Calculated properties

Task: estimate the HSE06 result for tetragonal Ge1 O6 Sn2 (space group P4₂/mnm).
Answer: computed Eg (direct) 2.94 eV

Task: estimate the r2SCAN+rVV10 result for monoclinic Bi2 O10 Se3 (space group C2/c).
Answer: shear modulus 24 GPa and Young's modulus 62 GPa

Task: estimate the r²SCAN result for trigonal Al2 Dy1 Ge2 (space group P3̄m1).
Answer: average interband ε2 from 800 to 2500 nm 16.2, mean absorption cross section per unit volume of a small sphere in water at wavelengths from 700 to 1350 nm 7.5 μm² per μm³ and mean absorption cross section per unit volume of a small sphere in water at wavelengths from 400 to 700 nm 11.5 μm² per μm³

Task: estimate the time-dependent r2SCAN result for cubic Al5 Se4 Te4 (space group F4̄3m).
Answer: main EELS peak energy (TDDFT) 16.9 eV

Q: What does r2SCAN+rVV10 give for rhombohedral Ge7 Ho1 Ir3 (space group R3̄c) (remark: 4f moments left out)?
A: The magnetization M is 0.00 μB/atom.

Q: What does strained cells' stresses (r2SCAN) give for hexagonal antiperovskite Ba₃BiN?
A: The longitudinal elastic constant cl (input to AMSET) is 46 GPa.

Q: What does r2SCAN+rVV10 give for the (110) surface of YPt4Ag (space group F-43m)?
A: The E_surf is 2.00 J m⁻².

Task: estimate the r²SCAN result for CrB-type PrGa.
Answer: width of the hyperbolic energy window 0.00 eV, chroma in the L*a*b* color space 2, CIE L* 72, a* 2, color coordinate b* 0.0 and smallest principal plasma frequency ħω_p 2.63 eV

Q: What does r2SCAN+rVV10 give for tetragonal Ba1 Mg1 Sb2 (space group I4/mmm)?
A: The average volume per atom is 32.0 Å3/atom.

Q: What does r²SCAN give for orthorhombic Ca1 Ga2 Mg2 Sn2 (space group Immm)?
A: The shear modulus is 24 GPa and the Young's modulus is 62 GPa.

Q: What does Meep, on r2SCAN with the gap of HSE06 give for tetragonal Cd2 Mg1 Te4 Zn1 (space group I4̄2m)?
A: The wire grid polariser extinction ratio (ER) at 193 nm is 25.0 dB and the wire-grid pass-axis transmission (193 nm) is 30 %.

Q: What does r2SCAN+DMFT at 600 K with a fixed double counting give for rhombohedral Al1 C1 Fe3 (space group R3̄m)?
A: The relative change in ρ at one-tenth of the assumed scattering rate is 46 %.

Q: What does Boltzmann equation in the hybrid HSE06 give for monoclinic In2 Se1 Te2 (space group Cc) (temperature: 300)?
A: The average κL at 300 K (HSE06, BTE) is 1.83 W/(m·K), the smallest eigenvalue of κ_lat (HSE06, phonon BTE, T = 300 K) is 1.50 W/(m·K), the κph anisotropy ratio (max/min, 300 K, HSE06-BTE) is 1.54, the average phonon linewidth-to-frequency ratio at 300 K from the Boltzmann transport equation with HSE06 is 1.88 % and the fractional contribution of the wave-like channel to κph at T = 300 K (BTE, HSE06 force constants) is 3.51 %.

Q: What does Boltzmann equation in r2SCAN+rVV10 give for trigonal Li2 O9 W2 Zn2 (space group P3̄c1)?
A: The fractional contribution of intermode tunnelling to κph at T = 300 K from the phonon Boltzmann equation in r2SCAN is 25.25 %, the maximum-to-minimum directional phonon thermal conductivity ratio at 300 K from vdW-corrected r²SCAN is 1.09, the lowest directional κL at 300 K (r2SCAN+vdW) is 1.84 W/(m·K), the mean relative phonon linewidth at 300 K (dispersion-corrected r2SCAN) is 5.7 % and the r2SCAN BTE lattice thermal conductivity at 300 K, averaged over x, y and z is 1.96 W/(m·K).

Q: What does HSE06 give for monoclinic dinitrogen tetraoxide?
A: The computed energy gap is 4.20 eV.

Task: estimate the HSEsol result for Zn2SiTe4 (space group I-4).
Answer: average volume per atom 28.6 Å3/atom

Q: What does r²SCAN give for antifluorite rubidium(I) oxide (space group Fm3̄m)?
A: The B0 is 28 GPa.

Task: estimate the r²SCAN result for rhombohedral B1 Be2 F1 O3 (space group R3̄c).
Answer: shear modulus 57 GPa and Young's modulus 149 GPa

Task: estimate the r²SCAN result for perovskite holmium orthocobaltite (remark: 4f moments left out).
Answer: magnetization M 0.00 μB/atom

Task: estimate the BSE on r2SCAN result for triclinic B2 Mo1 O9 Pr2 (space group P1̄).
Answer: linear dichroism in O K-edge XAS 2.56 Mb and BSE depth of the lowest-energy O K-edge XAS peak below the CBM -1.3 eV

Q: What does r²SCAN give for the (211) surface of V3Sn (space group Pm-3n)?
A: The work function φ is 4.22 eV.

Q: What does ensemble Monte Carlo (on r2SCAN's valleys corrected by HSE06) give for cubic Hg1 Mg3 S4 (space group P4̄3m)?
A: The drop in electron drift velocity from its peak to its value at twice the peak field is 22 %, the maximum electron drift velocity is 1.70 10⁷ cm/s, the electric field to reach 90% of the maximum electron drift velocity is 100 kV/cm, the electron mobility parallel to the electric field (Monte Carlo) is 220 cm² V⁻¹ s⁻¹, the electron peak-velocity field is 140 kV/cm and the average energy per electron in an electric field of 100 kV/cm is 0.140 eV.

Task: estimate the the Bethe-Salpeter equation (on r2SCAN's bands, from G0W0's gap) result for monoclinic (C₅H₆N₅)₂Cl₂·H₂O (space group P2/c).
Answer: computed optical gap (first bright exciton, based on the G₀W₀ band gap) 4.48 eV

Q: What does r²SCAN give for monoclinic Au4 Ga7 Y3 (space group C2/m)?
A: The B0 is 100 GPa.

Q: What does r²SCAN give for monoclinic Li1 Nb10 O18 (space group P2₁/c)?
A: The density ρ is 5.71 g cm⁻³, the formation energy ΔEcp relative to the most competing phases is 32 meV per atom, the cohesive energy (E_coh) is 6.70 eV/atom and the D(EF) is 0.23 per eV per atom.

Task: estimate the HSE06 result for trigonal As2 Mg4 O9 (space group P3̄c1).
Answer: average volume per atom 9.7 Å3/atom

Task: estimate the HSE06 result for tetragonal Ca4 O5 Zn1 (space group I4).
Answer: minimum direct CB1–CB2 splitting near the CBM (HSE06, up to 5 eV) 2.22 eV and HSE06 mean effective mass m* of the heavier charge carrier 2.818 m₀

Q: What does optB86b-vdW give for BaOsSi (space group P4/nmm)?
A: The E_f is -0.37 eV/atom.

Q: What does r²SCAN give for the (010) surface of BaCu3Se3 (space group Immm)?
A: The E_surf is 0.35 J m⁻².

Task: estimate the Boltzmann equation in r2SCAN+U result for double perovskite Ba₂MnMoO₆ (space group Fm3̄m).
Answer: relative contribution of phonon coherences to the lattice thermal conductivity at 300 K (BTE, r2SCAN+U) 9.94 % and mode-averaged phonon linewidth normalized by frequency at 300 K in r2SCAN with a Hubbard U correction 2.9 %

Q: What does r2SCAN, from the optical spectrum give for tetragonal Cu1 Ta2 (space group I4/mmm)?
A: The Drude plasma frequency is 5.13 eV.

Task: estimate the r²SCAN result for the (01-18) surface of HgZnTeS (space group R3m).
Answer: E_surf 0.05 J m⁻²